DFT results

Formula, System, Method, Remark, Zn 2p binding energy relative to the average for zinc in the defect-free film [eV]
low-density a-InGaZnO₄ (ρ = 5.53 g/cm³), "Zn atom (with a share of the trapped electrons; neighbours O at 1.94, 2.11 and 2.11 Å; nearest metal In at 2.57 Å; 3.01 Å from the defect) at interstitial H (charge -1; as a hydroxyl; nearest metals Ga at 2.4 Å, Zn at 2.5 Å, Ga at 2.7 Å, In at 2.9 Å and Zn at 3.0 Å)", r2SCAN ΔSCF, "not checked against measurements; a learned potential made the glass; metals trap two of the electrons, and in HSE06 such forms are almost never as stable as charge +1; includes a lasting rearrangement of the glass; without the cell's charged background, about 0.2 eV higher per unit of positive charge", -0.19